First-principles data

Q: What does DFT (r2SCAN) give for a complex of a Sn substitutional on In and a P-site vacancy (Sn_In–V_P) in cubic InP (space group F-43m, No. 216) (charge 0) (remark: such values missed their lab check, which had only other elements; one k-point can split like atoms by about 0.3 eV)?
A: The initial-state In 3d core-level binding-energy shift relative to the perfect crystal, averaged over 2 atoms 2.8 Å from the defect center is 0.26 eV, the initial-state P 2p core-level binding energy shift relative to the pristine crystal for an atom 3.2 Å from the defect center is 0.04 eV, the initial-state P 2p core-level binding-energy shift relative to the perfect crystal, averaged over 2 atoms 3.3 Å from the defect center is -0.01 eV, the initial-state In 3d core-level binding energy shift relative to the pristine crystal for an atom 3.3 Å from the defect center is 0.73 eV, the initial-state P 2p core-level binding-energy shift relative to the perfect crystal, averaged over 2 atoms 4.0 Å from the defect center is 0.11 eV and the mean P 2p BE shift vs. defect-free bulk in the initial-state approximation (2 atoms 4.3 Å from the defect centre, lower-valued of 2 groups at this distance) is -0.08 eV.